{"formula": "BN", "sg": "F-43m", "case": "vacancy of N next to interstitial H, charge +1, spin 1/2, about C3v symmetry, nucleus: B with 4 N at 1.55 to 1.59 Å, 4.3 Å from the atom with the most spin, mean of 3 alike", "xc": "DD-PBE0 on HSE06 geometries", "¹¹B Fermi contact term A_iso [MHz]": 6.96, "¹¹B anisotropic hyperfine constant b (A∥ = a + 2b) [MHz]": 0.96, "boron-11 quadrupole coupling constant (QCC) [MHz]": 0.48, "Voronoi spin population of the atom [electrons]": 0.008}
{"formula": "amorphous In-Ga-O with In:Ga = 1:5", "case": "O atom (of a hydroxyl; neighbours Ga at 1.89 Å (which has 4 O), Ga at 1.90 Å (4 O); H at 1.018 Å; 1.02 Å from the defect) at interstitial H (charge +1; as a hydroxyl; nearest metals Ga at 2.3 Å, Ga at 2.5 Å, Ga at 2.6 Å, Ga at 3.0 Å and Ga at 3.2 Å), broadened by 1 eV, energy scale aligned to the experimental peak of ZnO", "xc": "LAK with a full core hole on r2SCAN geometries", "remark": "such values missed their lab check; a learned potential made the glass", "O K-edge onset energy (σ = 0.25 Mb) [eV]": 534.11, "O K-edge XAS intensity-weighted average energy (IWAE, 528–548 eV) [eV]": 539.77, "O K-edge XAS peak position (1st of 2 peaks) [eV]": 536.2, "O K-edge XAS peak position (peak 2 of 2) [eV]": 539.8}
{"formula": "SiO2/Si(001) (model 3)", "case": "O atom (bonded to 2 Si at 1.62 to 1.63 Å with an angle of 146°; 2.3 Å from the defect's centre; 4.5 Å into the amorphous SiO2 from the interface) at an O vacancy (charge 0; 5.6 Å into the amorphous SiO2 from the interface) in a stack", "xc": "HSE06 ΔSCF", "remark": "atoms' shifts narrowly missed their lab check; one small model of the interface", "O 1s chemical shift relative to the same atom in the absence of the defect [eV]": -0.08}
{"formula": "an N dangling bond (backed by three Ga) near the interface of HfO2 on GaN(0001)", "case": "1.2 Å into the GaN from interface 2, the N face, (000-1), of GaN against HfO2, total charge +1, reaction: among the atoms of N-H + H on an anion, a step that breaks N-H and O-H and forms N-H and O-H", "xc": "r2SCAN + harmonic transition-state theory", "remark": "one path at one site in one model; a more direct path may be much lower; only H's modes are counted, with one too many at the saddle; no tunnelling; not checked against measurements", "forward H/D kinetic isotope effect at 125 °C": 2.5, "forward H/D kinetic isotope effect at 400 °C": 1.7, "hydrogen/deuterium rate ratio of the back reaction at 125 °C": 2.5, "hydrogen/deuterium rate ratio of the back reaction at 400 °C": 1.7}